Simulation summary

formula  system  functional  remark  result
zircon-type HfSiO4  fluorine-phosphorus pair (F_{O}–P_{Si}), charge +1, spin 1/2, about Cs symmetry, nucleus: Si with 4 O at 1.62 to 1.65 Å, 2.71 Å from the atom with the most spin  PBEsol on HSE06 geometries  this charge is never the stable one; the isotropic part lacks core polarization  isotropic ²⁹Si hyperfine coupling a 10.9 MHz; axial ²⁹Si hyperfine coupling b (A∥ = a + 2b) -1.24 MHz
diamond cubic Si  copper in an interstitial position, charge 0, spin 1/2, about Td symmetry, nucleus: Si with 4 Si at 2.36 Å, 7.09 Å from the atom with the most spin, mean of 4 alike  DD-PBE0 on HSE06 geometries  probably depends on the cell's size  net spin on the atom (in its Voronoi cell) 0.002 electrons
amorphous In-Ga-Zn oxide (In:Ga:Zn = 1:3:6)  Zn atom (bonded to 4 O at 1.91 to 2.01 Å), defect-free, quenched sample 6  LAK on r²SCAN geometries  such values missed their lab check; a learned potential made the glass  quadrupole coupling C_Q of ⁶⁷Zn 13.9 MHz
reaction Zr(CH3O)(MeCp)2(CH3)* → Zr(CH3O)(MeCp)(CH3)* + (MeCp)* on Al-terminated D023-ZrAl3(110)  -  r²SCAN+rVV10//rev-vdW-DF2  the same calculation in rev-vdW-DF2 missed its lab check; the saddle is mainly another motion than the bond's breaking  activation barrier from the adsorbed reactant 0.91 eV; energy of the transition state relative to the gas-phase reactant -0.51 eV